Calculated properties

1. 4H-silicon carbide in P6₃mc, Mo at an interstitial site (Moᵢ), direction-averaged, 4H stacking, 1 × 10²⁰ uncharged defects per cm³: r²SCAN + T-matrix and Boltzmann transport (remark: this method missed its lab check) κ_lat at room temperature with boundary scattering (L = 20 nm) 20.3 W/mK, κ_lat at room temperature with boundary scattering (L = 100 nm) 37.4 W/mK, κ_lat at room temperature with boundary scattering (L = 1000 nm) 64.0 W/mK